compound; case; theory; remark; most stable charge state [e]
single interstitial Ni atom in a-Al2SiO5; εF = Eg/2, referenced to the VBM; PBEsol on r2SCAN geometries; "not checked against measurements; a learned potential made the glass"; 1
single interstitial Co atom in a-MgSiO3; εF = Eg/2, referenced to the VBM; r2SCAN+rVV10 on r2SCAN geometries; "not checked against measurements; a learned potential made the glass"; 1
amorphous silicon oxycarbide with 9% C and without H, containing one interstitial Sn atom; εF = Eg/2, referenced to the VBM; r²SCAN; "not checked against measurements; the glass is a bond-switching model; no lower charge was tried"; 0.00
single interstitial Co atom in a-Y2O3; εF = Eg/2, referenced to the VBM; r2SCAN+rVV10 on r2SCAN geometries; "not checked against measurements; a learned potential made the glass"; 1
an extra Ta atom in organosilicate glass (SiCOH) with two methyl groups to three Si; Fermi level at mid-gap; DD-PBE0 on r2SCAN geometries; "not checked against measurements; the glass is a bond-switching model; a higher charge may be more stable"; 1
extra W atom in organosilicate glass (SiCOH) with CH2 as a quarter of its bridges; εF = Eg/2, referenced to the VBM; DD-PBE0 on r2SCAN geometries; "not checked against measurements; the glass is a bond-switching model; no lower charge was tried; this method may prefer other sites"; 0.00
an extra Mg atom in amorphous La2Si2O7; Fermi level at mid-gap; DD-PBE0 on r2SCAN geometries; "not checked against measurements; a learned potential made the glass"; 2